According to r2SCAN+rVV10, a t-ZrO₂ (101) slab in vacuum (P42/nmc, 6 cation layers) (indexed to lattice parameters 3.6, 3.6 and 5.2 Å, clean slab, each 45 Å² surface cell containing 1 O vacancy and 1 Mg on outermost-layer Zr sites) (remark: not checked against measurements) has a mean effective coordination number (ECoN) of Mg of 4.1, a mean distance from Mg to its bonded neighbours of 2.072 angstrom, a mean Bader charge qB of magnesium of 1.72 e, a shortest Mg–vacancy distance d(Mg–V_O) of 3.97 angstrom and an average change in the vectors between bonded atoms far from any dopant of 0.01 angstrom.